WC run on Cu2CdSnS2Se2 (Fmm2) (remark: doubtful: it includes the strain energy of another functional's geometry) finished: heat of formation = -0.3 eV/atom
PET-OMat-S (machine-learned potential) run on Zn3PCl3 (Pm) finished: heat of formation = -0.9 eV/atom
MACE-MPA-0+D3(BJ) (machine-learned potential) run on SiGeO4 (Cm) finished: heat of formation = -2.4 eV/atom
PBEsol run on LiFeF6 (R-3) finished: heat of formation = -2.1 eV/atom
optB88-vdW run on HfZn3 (Pm-3m) finished: heat of formation = -0.2 eV/atom
r²SCAN run on Li2CdTiO4 (I-4) finished: heat of formation = -2.4 eV/atom
r²SCAN run on LaAgN (P4/nmm) finished: heat of formation = -0.9 eV/atom
HSE06 run on ordered Ga0.25Sc0.75N (C2/m) finished: heat of formation = -1.6 eV/atom
HSE06 run on TaTiMo3 (I4mm) finished: heat of formation = -0.1 eV/atom
PET-MAD-S 1.6 (machine-learned potential) run on Nb4Se7S (R3m) (remark: doubtful: it includes the strain energy of another functional's geometry) finished: heat of formation = -1.0 eV/atom
HSE06 run on CdGePBi (I212121) finished: heat of formation = 0.1 eV/atom
BLYP run on Sr2PdCuAs2 (P-6m2) finished: heat of formation = -1.0 eV/atom
PBEsol run on ordered Mg0.5Cd0.5O (I-42d) finished: heat of formation = -1.8 eV/atom
PBEsol run on ordered Hg0.25Cd0.75S0.5Te0.5 (P3m1) finished: heat of formation = -0.4 eV/atom
rev-vdW-DF2 run on Sr2CuN2 (I4/mmm) (remark: doubtful: it includes the strain energy of another functional's geometry) finished: heat of formation = -0.6 eV/atom
SevenNet-l3i5+D3(BJ) (machine-learned potential) run on RhSbSe (P213) finished: heat of formation = -0.6 eV/atom
RPA@r²SCAN run on ordered NbW0.5Mo0.5 (Fm-3m) finished: heat of formation = -0.1 eV/atom
MACE-MPA-0 (machine-learned potential) run on ordered PbHf0.5Ti0.5O3 (R3) (remark: doubtful: it relaxed to a cell whose proportions differ from the given one's by over 8%) finished: heat of formation = -2.6 eV/atom
r²SCAN run on Ti4TaMo3Al2 (P4mm) finished: heat of formation = -0.3 eV/atom
PBEsol run on Sn2Bi2Te4S (Cm) finished: heat of formation = -0.2 eV/atom
HSE06 run on La2ScInO6 (R-3) finished: heat of formation = -3.1 eV/atom
HSE06 run on Ti5Ru (P4/mmm) finished: heat of formation = -0.3 eV/atom
MACE-MPA-0 (machine-learned potential) run on PtAgCu6 (P4/mmm) finished: heat of formation = 0.0 eV/atom
HSE06 run on ZrAgAl (P-6m2) finished: heat of formation = -0.3 eV/atom